{"formula": "adsorbed Rh cluster of 4 atoms on alpha-cristobalite SiO2 (101) having 4.9 NH2 sites per nm²", "case": "most stable isomer lying flat on the surface", "xc": "r2SCAN+rVV10", "remark": "may include a change of the surface itself; the surface is metastable, as it has a lower form; the flat form isn't level", "min. d(Rh–Rh), intracluster [angstrom]": 2.35, "nearest-neighbour distance to surface N [angstrom]": 2.03, "overall charge state of the cluster from Bader charge analysis [e]": -0.22, "net spin magnetisation of the cluster by Hirshfeld partitioning [μB]": 2.0, "energy to detach the cluster from the support with its shape held frozen (positive if bound) [eV]": 2.62}
{"formula": "SiH2Cl adsorbed on Si-terminated tetragonal MoSi2(112) precovered with 16.9 F per nm²", "case": "1.24 nm² cell", "xc": "RPBE//rev-vdW-DF2", "remark": "the same calculation in rev-vdW-DF2 missed its lab check on clean surfaces; the surface itself rearranges; the layer rearranges into a higher form than its reference, and a lower one may exist; the layer has a lower arrangement that the search missed; may include a further rebuilding of the surface", "formation energy (gas-phase references: SiH4, HCl, H2) [eV]": 0.73}
{"formula": "a-Ga-Zn-O (cation ratio Ga:Zn = 5:1)", "case": "O atom (bonded to 3 Ga; 2.73 Å from the defect) at an O vacancy with one H 3.9 Å away (charge -1; as H on metal; the missing O was bonded to 2 Ga and 2 Zn; the metals nearest to the vacant site are Ga at 1.4 Å, Ga at 1.7 Å, Ga at 2.1 Å, Ga at 3.0 Å and Ga at 3.6 Å)", "xc": "LAK on r2SCAN geometries", "remark": "such values missed their lab check; a learned potential made the glass; metals trap two of the electrons", "nuclear quadrupole coupling constant C_Q of ¹⁷O [MHz]": 5.67}
{"formula": "surface decomposition of AlFI* to AlI* + F* on the Al termination of Ni2Al3(10-11)", "xc": "r2SCAN+rVV10//rev-vdW-DF2", "remark": "the same calculation in rev-vdW-DF2 missed its lab check", "activation energy from the adsorbed reactant [eV]": 0.24}
{"formula": "4H-carborundum", "sg": "P63mc, hexagonal", "case": "C self-interstitial paired with a H interstitial, spin-polarized, total moment 1 μB at charge state 0 and 0 μB at charge state -1, not the lowest-energy structure but a metastable one at charge state -1", "xc": "DFT (r2SCAN)", "mass-weighted lattice relaxation ΔQ between the 0 and -1 charge states [amu^½ Å]": 0.57, "peak atomic displacement for the 0/-1 charge-state pair [angstrom]": 0.05}
{"formula": "a-In-Ga-O (cation ratio In:Ga = 3:1)", "case": "O atom (bonded to 4 In at 2.15 to 2.21 Å), melt-quench model no. 5, without defects", "xc": "HSE06 on r2SCAN geometries", "remark": "such values missed their lab check; a learned potential made the glass", "nuclear quadrupole coupling constant C_Q of ¹⁷O [MHz]": -1.73}
{"formula": "bare Si(100) slab with p(2×2) dimer buckling", "case": "Cl atom (bonded to Mo) of intact adsorbed MoO2Cl2, surface coverage 0.85 nm⁻²", "xc": "PBEsol ΔSCF on r2SCAN+rVV10 geometries", "remark": "not checked against measurements; at best metastable, as a reacted form is lower; less sure, as electrons probably drifted into a level that the hole pulls down", "chemical shift ΔE_b of the chlorine 2p3/2 binding energy relative to chlorine bonded to molybdenum in MoO2Cl2 vapour [eV]": -2.67}
{"formula": "interfacial diffusion of S at the Ir(111)/α-Al2O3(0001) coincidence interface with Al termination", "case": "lattices matched 3:1 by surface cells, in-plane rotation 30°, Al2O3 lattice strained to fit by -1.1% and -1.1%", "xc": "RPBE", "remark": "the same calculation in r2SCAN missed its lab check; an idealized interface; the cell's two interfaces act on each other across the thin layer", "energy of substitutional S relative to the lowest-energy S configuration there [eV]": 0.00, "ΔE(S_Ir–V_Ir) vs. the lowest-energy S configuration there [eV]": 0.14, "relative energy of the S interstitial or interstitialcy, referenced to the most stable S state there [eV]": 1.15}
{"formula": "a parallel bilayer of WGe2N4 sliding from AbBcBbA BcCaCcB to AbBcBbA CaAbAaC stacking", "case": "sites lettered from the bottom, anions in capitals", "xc": "DFT (LDA)", "remark": "not checked against measurements", "E_DW (shear wall, FK model) [eV/nm]": 1.592, "tensile domain wall energy (Frenkel-Kontorova model) [eV/nm]": 2.729, "tensile DW width (FK model) [nm]": 11.05}
{"formula": "bare TiN(100)", "case": "ordered monolayer of the phosphonic acid C7H9O3P (R-PO(OH)2 → RPO3H* + ½ H2, R = benzyl)", "xc": "optB88-vdW on rev-vdW-DF2 geometries", "remark": "this kind of calculation missed its lab check", "packing density with the lowest energy per molecule among 3.2, 3.74 and 4.48 [molecules/nm²]": 3.74}
{"formula": "Ti2AlC", "sg": "P63/mmc, hexagonal", "case": "Sn diffusing by the vacancy mechanism, on the Al sublattice, in a pair with one Al vacancy", "xc": "optB86b-vdW on r2SCAN geometries", "remark": "not checked against measurements", "E_b(solute–vacancy), with E_b > 0 for attraction [eV]": 0.13}
{"formula": "an intermediate of the gas-phase protolysis Ir(hfac)(CO)2 + N2H4 → Ir(NH2NH)(CO)2 + Hhfac", "case": "singlet, whose only reacting bonds are the old H-N and the new Ir-N; Hhfac: hexafluoroacetylacetone (enol), hfac: hexafluoroacetylacetonate", "xc": "PW6B95-D3(BJ)//ωB97X-D3(BJ)", "remark": "not checked against measurements", "enthalpy change from the free reactants at 298 K [kJ/mol]": 20.7}
{"formula": "an O vacancy with added N near the interface of amorphous Al2O3 on amorphous InGa3Zn2O8", "case": "5.2 Å into the amorphous Al2O3 from interface 1", "xc": "DFT (r2SCAN)", "remark": "one site in one model; a metastable level in HSE06; includes a wider rearrangement of the stack; the same calculation in HSE06 missed its lab check", "thermodynamic charge-state transition energy (+4/+3) measured from the valence band top of amorphous InGa3Zn2O8 [eV]": 0.35, "thermodynamic charge-state transition energy (+3/+2) measured from the valence band top of amorphous InGa3Zn2O8 [eV]": 0.68, "thermodynamic charge-state transition energy (+2/+1) measured from the valence band top of amorphous InGa3Zn2O8 [eV]": 0.74}
{"formula": "Nb", "sg": "Im-3m", "case": "Ga on Nb's site at the 1/2⟨111⟩ 71° mixed dislocation, Burgers vector 1/2⟨111⟩, line along ⟨111⟩, glide plane (110), one defect per 8.5 Å of line", "xc": "DFT (PBEsol)", "Ga nearest-neighbour distance in bulk [angstrom]": 2.82, "net charge on the gallium atom from Löwdin population analysis, in the bulk [e]": -0.81}
{"formula": "tungsten diffusion along the CSL heterointerface of Mo(110) and Ti-terminated TiN(111)", "case": "lattices matched 14:13 by surface cells, in-plane rotation 0.8°, TiN lattice strained to fit by 0.2% and -2.7%", "xc": "DFT (r2SCAN)", "remark": "this method missed its lab check; an idealized interface", "diffusion barrier of the W_MoV_Mo pair along [-111] [eV]": 1.44, "diffusion barrier of the W_MoV_Mo pair along [1-12] [eV]": 1.44}
{"formula": "elementary step CH3OH* → CH3O* + H* on CH2CHCH2-covered Rh(211) with 2.8 preadsorbed CH2CHCH2 per nm²", "case": "surface cell area 1.07 nm²", "xc": "harmonic transition-state theory on rev-vdW-DF2", "remark": "this method missed its lab check on clean surfaces' barriers; any barrier to entering the layer is left out", "common logarithm of the reaction probability per surface collision from the gas phase at 300 °C, layer blocking not included": -3.4}
{"formula": "Mo3Si", "sg": "Pm-3n", "case": "Au on Si's site, rich limits set by the pure elements or spontaneous vacancies, ignoring other compounds", "xc": "DFT (r2SCAN)", "remark": "not checked against measurements", "heat of solution of bulk gold at the Mo-rich limit [eV]": 0.66, "heat of solution of bulk gold at the Si-rich limit [eV]": 1.99}
{"formula": "hafnium metal", "sg": "P63/mmc, hexagonal", "case": "Sb diffusing by the vacancy mechanism, on the Hf sublattice, in a pair with one Hf vacancy", "xc": "PBEsol on r2SCAN geometries", "remark": "the same calculation in r2SCAN missed its lab check on differences between solutes", "Q with thermal equilibrium vacancies [eV]": 3.07, "diffusion activation energy at constant vacancy concentration [eV]": 0.72}
{"formula": "2H-molybdenum(IV) sulfide", "case": "C-for-S substitution paired with a Se-for-S substitution, 2H polytype, at the measured lattice, charge 0, C3v symmetry, local vibrational mode: the 3rd highest of 3, mostly of atoms other than the defect's C, 2-fold degenerate, in a phonon gap", "xc": "DFT (r2SCAN)", "remark": "its lab check passed, but had no case like this", "harmonic vibrational wavenumber [cm-1]": 248, "harmonic frequency from the reduced set of displacements used to compare functionals [cm-1]": 250, "ω_harm (¹²C → ¹³C at the defect's C) [cm-1]": 248}
{"formula": "alpha-aluminium oxide", "case": "vacancy-mediated S diffusion on the O sublattice, path: the lowest for long-range travel within one plane, charge 0", "xc": "hybrid DFT (HSE06)", "remark": "a rival form or path lies close; not checked against measurements", "lowest eigenvalue of the saddle-point elastic dipole tensor relative to the orientation-averaged ground state (positive for lattice expansion) [eV]": 0.6, "second-largest eigenvalue of the migration dipole tensor P_sad − ⟨P_gs⟩, ground state averaged over its orientations, positive sign for dilation [eV]": 10.5, "largest principal value of the saddle-point elastic dipole tensor relative to the orientationally averaged ground-state dipole tensor (positive for lattice expansion) [eV]": 11.8}
{"formula": "HfZrO4", "sg": "Pc", "case": "Mg on Hf's site next to W on Hf's site, polar orthorhombic phase, Hf and Zr in alternate (001) planes, charge -2, spin 1, about C1 symmetry, nucleus: W with 7 O at 2.02 to 2.29 Å, part of the defect and with the most spin", "xc": "hybrid DFT (HSE06)", "spin density integrated over the atom's Voronoi cell [electrons]": 1.518, "integrated s spin density inside the atomic PAW sphere [electrons]": 0.071, "p contribution to the site's PAW-sphere spin magnetisation [electrons]": 0.005, "d-orbital spin population in the atom's PAW sphere [electrons]": 1.453, "f-projected spin magnetization within the atom's PAW sphere [electrons]": 0.001}
{"formula": "elementary step SiH3N(CH3)2* → SiH2N(CH3)2* + H* on the Co/Si-terminated CoSi(100) surface precovered by 0.6 iPr-dad nm⁻²", "case": "1.56 nm² cell, iPr-dad: 1,4-diisopropyl-1,4-diazabutadiene", "xc": "harmonic transition-state theory on RPBE//rev-vdW-DF2", "remark": "may be too fast, as any rise to the separated fragments isn't counted", "common logarithm of the reaction probability per surface collision from the gas phase at 300 °C, layer blocking not included": -2.1}
{"formula": "amorphous multicomponent oxide with In, Ga and Zn cations in a mole ratio of 1:3:2", "case": "O atom (bonded to 1 In, 1 Ga and 1 Zn; 3.53 Å from the defect) at an O vacancy holding one H (charge -1; as H on metal; the missing O was bonded to 2 Ga and 1 Zn; nearest metals Ga at 1.5 Å, Ga at 1.7 Å, Zn at 2.3 Å, Ga at 3.2 Å and Ga at 3.3 Å)", "xc": "HSE06 on r2SCAN geometries", "remark": "such values missed their lab check; a learned potential made the glass; metals trap two of the electrons, and in HSE06 such forms are almost never as stable as charge +1", "nuclear quadrupole coupling constant C_Q of ¹⁷O [MHz]": 5.16}
{"formula": "YAG (Y3Al5O12)", "sg": "Ia-3d", "case": "interstitial Li", "xc": "DFT (r2SCAN)", "remark": "a lower state may be missing", "unpaired-spin count for q = +1": 0.0, "unpaired-spin count for q = 0": 1}